An H atom (neighbours In at 1.86 Å (which has 4 O), In at 2.34 Å (5 O); nearest O at 2.83 and 2.90 Å) at interstitial H (charge -1; as H on metal; nearest metals In at 1.9 Å, In at 2.3 Å, Ga at 3.2 Å, In at 3.2 Å and In at 3.3 Å) in a-InGaZnO$_4$ at a low density of 5.53 g/cm³ was studied in r2SCAN (remark: such values missed their lab check, which had only other elements; a learned potential made the glass; usually not the lowest form at this charge), where its ²H C_Q equals 0.047 MHz and its EFG asymmetry parameter η equals 0.13.
Within LAK on r²SCAN geometries, an H atom (of a hydroxyl; nearest O at 0.971 and 2.19 Å; its O has In at 2.17 Å (which has 5 O), Zn at 2.26 Å (6 O), In at 2.27 Å (5 O)) at interstitial H (charge +1; as a hydroxyl; nearest metals In at 2.5 Å, In at 2.6 Å, Zn at 2.7 Å, In at 2.8 Å and Zn at 2.8 Å) in amorphous InGaZnO_x (In/Ga/Zn molar ratio 1/1/2) (remark: such values missed their lab check, which had only other elements; a learned potential made the glass) is found to have a ²H C_Q of 0.284 MHz and an EFG asymmetry parameter η of 0.04.